First-principles data

According to HSE06+D3, magnesium thioaluminate in P-3m1 (temperature: 300) has a HSE06 BTE lattice thermal conductivity κ_L in the best-conducting direction at 300 K of 27.39 W m⁻¹ K⁻¹, an orientation-averaged phonon thermal conductivity at 300 K excluding phonon-isotope scattering (BTE with the HSE06 hybrid functional) of 19.78 W m⁻¹ K⁻¹, a fraction of the scattering of heat-carrying phonons arising from four-phonon (4ph) processes in an HSE06 Boltzmann transport calculation at 300 K of 6.1 %, a κ-weighted median phonon MFP (HSE06, BTE, 300 K) of 57.7 nm, a κ_lat (a axis, 300 K, HSE06 BTE) of 27.39 W m⁻¹ K⁻¹ and a b-axis lattice thermal conductivity at 300 K (HSE06, phonon BTE) of 27.39 W m⁻¹ K⁻¹. At the HSE06 level, CaV2O6 in C2/m shows a HSE06 BTE lattice thermal conductivity κ_L in the best-conducting direction at 300 K of 5.83 W m⁻¹ K⁻¹.